Calculated properties

formula & symmetry & functional & formation energy per atom [eV per atom] \\
\hline
trigonal In₅Tl₃Te₄ & P3m1 & r²SCAN & -0.30 \\